Computed values

Within PBEsol+U, tetragonal GdIr2Ga2 in I4/mmm, #139 (-1% uniaxial strain along [001]) is found to have a near-Fermi-level density of states (DOS, window half-width ≈ 0.2 eV) of 0.463 states/eV per atom, a spin polarization near the Fermi level of -7.72 % and a maximum spin magnetic moment on a single atom of 6.925 μB.
tetragonal ScPdAg in I4mm, #107 was studied in BEEF-vdW, where its near-Fermi-level density of states (DOS, window half-width ≈ 0.2 eV) equals 0.606 states/eV per atom and its avg. Fermi velocity vF equals 4.149 10⁵ m/s.
Within DFT (r2SCAN), tetragonal Fe4HfSi3 in P4/mmm, #123 (-3% biaxial strain in the (001) plane, other dimensions held) (remark: doubtful: the average over energy may be far from the value at the Fermi level itself, and can even change the other way) is found to have a near-Fermi-level density of states (DOS, window half-width ≈ 0.2 eV) of 0.245 states/eV per atom.
YHfIrZn in F-43m was studied in hybrid DFT (HSE06), where its near-Fermi-level density of states (DOS, window half-width ≈ 0.2 eV) equals 0.344 states/eV per atom and its avg. Fermi velocity vF equals 4.733 10⁵ m/s.
orthorhombic Ca2CuO3 in Immm, #71 (+0.5% uniaxial strain along [001]) was studied in DFT-PBEsol, where its near-Fermi-level density of states (DOS, window half-width ≈ 0.2 eV) equals 0.118 states/eV per atom, its energy difference ΔE with respect to the unstrained lattice equals 0.196 meV/atom and its uniaxial normal stress (compression negative) equals 1.071 GPa.
Within rev-vdW-DF2, rhombohedral ordered In0.2Ga0.8P0.4Sb0.6 in R3m, #160 is found to have a near-Fermi-level density of states (DOS, window half-width ≈ 0.2 eV) of 0.036 states/eV per atom.
Within DFT-PBEsol, Li3AgTe in P63/m is found to have a near-Fermi-level density of states (DOS, window half-width ≈ 0.2 eV) of 0.290 states/eV per atom.
HfTiAu2 in P4mm (at 2.5 GPa) was studied in r2SCAN+SOC, where its near-Fermi-level density of states (DOS, window half-width ≈ 0.2 eV) equals 0.485 states/eV per atom and its avg. Fermi velocity vF equals 4.518 10⁵ m/s.
Within DFT (LDA), monoclinic Zr5Mo in C2/m, #12 is found to have a near-Fermi-level density of states (DOS, window half-width ≈ 0.2 eV) of 1.347 states/eV per atom.
Within HISS, tetragonal Nb2N in P4_2/mnm, #136 is found to have a near-Fermi-level density of states (DOS, window half-width ≈ 0.2 eV) of 0.547 states/eV per atom.
orthorhombic Ca2RuIrGaSi in Pmm2, #25 (+6.75% shear strain between [010] and [100]) was studied in DFT (r2SCAN), where its near-Fermi-level density of states (DOS, window half-width ≈ 0.2 eV) equals 0.275 states/eV per atom, its energy difference ΔE with respect to the unstrained lattice equals 22.54 meV/atom and its shear stress σs equals 5.182 GPa.
tetragonal NbRh2Al3 in P4/mmm, #123 (-2% biaxial strain in the (001) plane) was studied in hybrid DFT (HSE06) (remark: doubtful: the k-mesh, or the interpolation on it, may be too coarse), where its near-Fermi-level density of states (DOS, window half-width ≈ 0.2 eV) equals 0.305 states/eV per atom.
Hf3ZrCN2 in I4mm was studied in AM05, where its near-Fermi-level density of states (DOS, window half-width ≈ 0.2 eV) equals 0.482 states/eV per atom.
Within DFT (LDA), 3R-TaSe2 in R3m, #160 (+4.5% shear strain between [1-100] and [11-20]) is found to have a near-Fermi-level density of states (DOS, window half-width ≈ 0.2 eV) of 0.802 states/eV per atom and an avg. Fermi velocity vF of 2.668 10⁵ m/s.
Within HISS+SOC, trigonal V2Ta in P-3m1, #164 is found to have a near-Fermi-level density of states (DOS, window half-width ≈ 0.2 eV) of 1.049 states/eV per atom and an avg. Fermi velocity vF of 3.113 10⁵ m/s.
Within DFT (r2SCAN), AuCu2Ag in Pmmm (remark: doubtful: the average over energy may be far from the value at the Fermi level itself, and can even change the other way) is found to have a near-Fermi-level density of states (DOS, window half-width ≈ 0.2 eV) of 0.269 states/eV per atom.